Simulation summary

We ran DFT-r2SCAN on Sr₂Au₂Ga in C2/c and found that its V_zz at the Sr nucleus is 4.31 ×10²¹ V/m², its strontium electric field gradient (EFG) asymmetry parameter is 0.85, its abs(C_Q) for Sr is 31.8 MHz, its highest NQR transition frequency for Sr is 4.98 MHz, its V_zz at the Ga nucleus is -1.02 ×10²¹ V/m² and its gallium electric field gradient (EFG) asymmetry parameter is 0.82.

When Pt₃Ga₂Bi in Cmcm is calculated with DFT-r2SCAN, the V_zz at the Ga nucleus is 2.65 ×10²¹ V/m², the gallium electric field gradient (EFG) asymmetry parameter is 0.78, the abs(C_Q) for Ga is 11.0 MHz, the highest NQR transition frequency for Ga is 6.02 MHz, the V_zz at the Bi nucleus is -11.1 ×10²¹ V/m² and the bismuth electric field gradient (EFG) asymmetry parameter is 0.74.

We ran r²SCAN+rVV10 on Ca₂SbF in Cmce and found that its V_zz at the Sb nucleus is -4.35 ×10²¹ V/m², its antimony electric field gradient (EFG) asymmetry parameter is 0.25, its abs(C_Q) for Sb is 57.1 MHz, its highest NQR transition frequency for Sb is 16.9 MHz, its V_zz at the F nucleus is -1.02 ×10²¹ V/m² and its fluorine electric field gradient (EFG) asymmetry parameter is 0.91.

We ran r²SCAN+rVV10 on OsI₂F₂ in Cmmm and found that its V_zz at the I nucleus is -54.4 ×10²¹ V/m², its iodine electric field gradient (EFG) asymmetry parameter is 0.40, its abs(C_Q) for I is 905 MHz, its highest NQR transition frequency for I is 264 MHz, its V_zz at the F nucleus is 12.2 ×10²¹ V/m² and its fluorine electric field gradient (EFG) asymmetry parameter is 0.03.

When Y₈Si₃SeS₄ in R3̄m is calculated with DFT-r2SCAN, the V_zz at the Si nucleus is 0.14 ×10²¹ V/m², the silicon electric field gradient (EFG) asymmetry parameter is 0.02, the V_zz at the Se nucleus is 3.18 ×10²¹ V/m² and the selenium electric field gradient (EFG) asymmetry parameter is 0.00.

We ran DFT-r2SCAN on ZnIn₂Ga in R3m and found that its V_zz at the Zn nucleus is 4.53 ×10²¹ V/m², its zinc electric field gradient (EFG) asymmetry parameter is 0.00, its abs(C_Q) for Zn is 13.4 MHz, its highest NQR transition frequency for Zn is 4.01 MHz, its V_zz at the Ga nucleus is 7.05 ×10²¹ V/m² and its gallium electric field gradient (EFG) asymmetry parameter is 0.00.

We ran DFT-r2SCAN on ScFe3Ge2 in P6/mmm and found that its V_zz at the Ge nucleus is -12.5 ×10²¹ V/m², its germanium electric field gradient (EFG) asymmetry parameter is 0.00, its abs(C_Q) for Ge is 59.4 MHz and its highest NQR transition frequency for Ge is 9.89 MHz.

When Y₈Si₃AsTe₃ in R3̄m is calculated with r²SCAN+rVV10, the V_zz at the Te nucleus is -3.18 ×10²¹ V/m² and the tellurium electric field gradient (EFG) asymmetry parameter is 0.99.

We ran DFT-r2SCAN on Sr₃Mg₂Ga₉ in Immm and found that its V_zz at the Mg nucleus is 0.17 ×10²¹ V/m², its magnesium electric field gradient (EFG) asymmetry parameter is 0.30, its abs(C_Q) for Mg is 0.810 MHz and its highest NQR transition frequency for Mg is 0.239 MHz.

When SrNi2P in R-3m is calculated with DFT-r2SCAN, the V_zz at the Sr nucleus is -8.82 ×10²¹ V/m², the strontium electric field gradient (EFG) asymmetry parameter is 0.00, the abs(C_Q) for Sr is 65.1 MHz, the highest NQR transition frequency for Sr is 10.8 MHz, the V_zz at the Ni nucleus is 4.51 ×10²¹ V/m² and the nickel electric field gradient (EFG) asymmetry parameter is 0.00.

When Cs₄(O₂)F₃ in C2/c is calculated with r²SCAN+rVV10, the V_zz at the O nucleus is -24.8 ×10²¹ V/m², the oxygen electric field gradient (EFG) asymmetry parameter is 0.84, the abs(C_Q) for O is 15.3 MHz and the highest NQR transition frequency for O is 4.16 MHz.

We ran DFT-r2SCAN on K₃MgH₅ in I4/mcm and found that its V_zz at the Mg nucleus is -0.82 ×10²¹ V/m², its magnesium electric field gradient (EFG) asymmetry parameter is 0.00, its abs(C_Q) for Mg is 3.93 MHz and its highest NQR transition frequency for Mg is 1.18 MHz.

When CsCeScS₅ in Cmcm is calculated with r²SCAN+rVV10, the V_zz at the Cs nucleus is 5.94 ×10²¹ V/m², the cesium electric field gradient (EFG) asymmetry parameter is 0.02, the abs(C_Q) for Cs is 0.493 MHz, the highest NQR transition frequency for Cs is 0.106 MHz, the V_zz at the Sc nucleus is -1.25 ×10²¹ V/m² and the scandium electric field gradient (EFG) asymmetry parameter is 0.43.

We ran DFT-r2SCAN on Ba₃Lu₂IrO₉ in P3̄m1 and found that its V_zz at the Lu nucleus is 0.69 ×10²¹ V/m², its lutetium electric field gradient (EFG) asymmetry parameter is 0.03, its abs(C_Q) for Lu is 58.0 MHz and its highest NQR transition frequency for Lu is 12.4 MHz.

When AgAuIn₂ in Amm2 is calculated with DFT-r2SCAN, the V_zz at the Ag nucleus is 6.63 ×10²¹ V/m² and the silver electric field gradient (EFG) asymmetry parameter is 0.05.

We ran DFT-r2SCAN on Hf6In5Sb in Cmmm and found that its V_zz at the Sb nucleus is -13.9 ×10²¹ V/m², its antimony electric field gradient (EFG) asymmetry parameter is 0.37, its abs(C_Q) for Sb is 182 MHz and its highest NQR transition frequency for Sb is 53.2 MHz.

We ran r²SCAN+rVV10 on La₂GaBi₄ in P4̄m2 and found that its V_zz at the La nucleus is -2.68 ×10²¹ V/m², its lanthanum electric field gradient (EFG) asymmetry parameter is 0.33, its abs(C_Q) for La is 13.4 MHz, its highest NQR transition frequency for La is 2.83 MHz, its V_zz at the Ga nucleus is -1.32 ×10²¹ V/m² and its gallium electric field gradient (EFG) asymmetry parameter is 0.00.

When Hf₄C₂SbS in P6̄m2 is calculated with DFT-r2SCAN, the V_zz at the S nucleus is 2.73 ×10²¹ V/m², the sulfur electric field gradient (EFG) asymmetry parameter is 0.00, the abs(C_Q) for S is 4.58 MHz and the highest NQR transition frequency for S is 2.29 MHz.

We ran DFT-r2SCAN on Ca₂Pd₆BiSb in C2/m and found that its V_zz at the Ca nucleus is -1.65 ×10²¹ V/m², its calcium electric field gradient (EFG) asymmetry parameter is 0.93, its abs(C_Q) for Ca is 1.62 MHz, its highest NQR transition frequency for Ca is 0.316 MHz, its V_zz at the Bi nucleus is 35.1 ×10²¹ V/m² and its bismuth electric field gradient (EFG) asymmetry parameter is 0.46.

We ran DFT-r2SCAN on AgAuF₇ in Pnma and found that its V_zz at the Ag nucleus is 16.1 ×10²¹ V/m² and its silver electric field gradient (EFG) asymmetry parameter is 0.23.

When Ca₃Ni₂Pt₇ in R3̄m is calculated with DFT-r2SCAN, the V_zz at the Ni nucleus is 1.65 ×10²¹ V/m², the nickel electric field gradient (EFG) asymmetry parameter is 0.00, the abs(C_Q) for Ni is 6.47 MHz and the highest NQR transition frequency for Ni is 3.24 MHz.

We ran DFT-r2SCAN on Rh₂Cu in C2/m and found that its V_zz at the Cu nucleus is 0.59 ×10²¹ V/m², its copper electric field gradient (EFG) asymmetry parameter is 0.18, its abs(C_Q) for Cu is 3.15 MHz and its highest NQR transition frequency for Cu is 1.58 MHz.

When AgCu₂PS₄ in I4̄2m is calculated with DFT-r2SCAN, the V_zz at the Ag nucleus is 10.1 ×10²¹ V/m², the silver electric field gradient (EFG) asymmetry parameter is 0.00, the V_zz at the Cu nucleus is -0.33 ×10²¹ V/m², the copper electric field gradient (EFG) asymmetry parameter is 0.00, the abs(C_Q) for Cu is 1.78 MHz and the highest NQR transition frequency for Cu is 0.888 MHz.

We ran r²SCAN+rVV10 on Al₃H₇S in P3m1 and found that its V_zz at the Al nucleus is 1.41 ×10²¹ V/m², its aluminum electric field gradient (EFG) asymmetry parameter is 0.56, its abs(C_Q) for Al is 4.99 MHz, its highest NQR transition frequency for Al is 1.42 MHz, its V_zz at the S nucleus is 2.21 ×10²¹ V/m² and its sulfur electric field gradient (EFG) asymmetry parameter is 0.00.

We ran r²SCAN+U on Ca2La8Cr5Ti5O30 in P-1 and found that its V_zz at the Ca nucleus is 2.07 ×10²¹ V/m², its calcium electric field gradient (EFG) asymmetry parameter is 0.70, its abs(C_Q) for Ca is 2.04 MHz and its highest NQR transition frequency for Ca is 0.414 MHz.

When K₃Na₃SnI₈ in R3̄m is calculated with r²SCAN+rVV10, the V_zz at the K nucleus is -0.63 ×10²¹ V/m², the potassium electric field gradient (EFG) asymmetry parameter is 0.17, the abs(C_Q) for K is 0.921 MHz, the highest NQR transition frequency for K is 0.463 MHz, the V_zz at the Na nucleus is 0.068 ×10²¹ V/m² and the sodium electric field gradient (EFG) asymmetry parameter is 0.04.

We ran DFT-r2SCAN on Sc₄AsSe₃ in Cmmm and found that its V_zz at the As nucleus is 0.32 ×10²¹ V/m², its arsenic electric field gradient (EFG) asymmetry parameter is 0.13, its abs(C_Q) for As is 2.43 MHz and its highest NQR transition frequency for As is 1.22 MHz.

When Sr₂Rh₃Sb₄ in Fmmm is calculated with DFT-r2SCAN, the V_zz at the Sr nucleus is 4.56 ×10²¹ V/m², the strontium electric field gradient (EFG) asymmetry parameter is 0.04, the abs(C_Q) for Sr is 33.6 MHz, the highest NQR transition frequency for Sr is 5.61 MHz, the V_zz at the Sb nucleus is -22.4 ×10²¹ V/m² and the antimony electric field gradient (EFG) asymmetry parameter is 0.20.

When NiCr₇O₁₂ in R3c is calculated with r²SCAN+U, the V_zz at the Ni nucleus is 3.95 ×10²¹ V/m², the nickel electric field gradient (EFG) asymmetry parameter is 0.75, the abs(C_Q) for Ni is 15.5 MHz and the highest NQR transition frequency for Ni is 8.44 MHz.

When CoNb₂Se₄S₂ in C2/m is calculated with r²SCAN+rVV10, the V_zz at the Co nucleus is -5.41 ×10²¹ V/m², the cobalt electric field gradient (EFG) asymmetry parameter is 0.11, the abs(C_Q) for Co is 54.9 MHz, the highest NQR transition frequency for Co is 11.8 MHz, the V_zz at the Nb nucleus is 3.46 ×10²¹ V/m² and the niobium electric field gradient (EFG) asymmetry parameter is 0.29.

We ran r²SCAN+rVV10 on GeI2O6F2 in P21 and found that its V_zz at the Ge nucleus is 2.61 ×10²¹ V/m², its germanium electric field gradient (EFG) asymmetry parameter is 0.61, its abs(C_Q) for Ge is 12.4 MHz and its highest NQR transition frequency for Ge is 2.00 MHz.

We ran DFT-r2SCAN on Zr₃Pd₃Zn₂ in P6₃/mcm and found that its V_zz at the Zr nucleus is -2.97 ×10²¹ V/m², its zirconium electric field gradient (EFG) asymmetry parameter is 0.87, its abs(C_Q) for Zr is 12.6 MHz, its highest NQR transition frequency for Zr is 3.42 MHz, its V_zz at the Pd nucleus is 2.45 ×10²¹ V/m² and its palladium electric field gradient (EFG) asymmetry parameter is 0.75.